Computed values

[HSE06+D3(BJ)] TiCl3 in C2/c, sheet, 2 layers (remark: doubtful: this k-mesh is coarse for a metal): E_vac − E_CBM = 4.44 eV
[r2SCAN] Ca8MgZn5 in Amm2: formation energy from the elements = -0.12 eV per atom
[PBEsol] TiMnFe2Ir2Al2 in P-4m2, Ir_Fe^0 center, supercell of 32 atoms: electronic density of states near the Fermi level (within about 0.4 eV) = 0.484 states/eV per atom, spin polarisation in the vicinity of the Fermi level = 79.39 %, net spin magnetic moment per cell = 13.03 μ_B, maximum atom-resolved spin moment = 2.829 μ_B
[PBEsol] WMoGe4 in Cmmm: formation energy from the elements = -0.14 eV per atom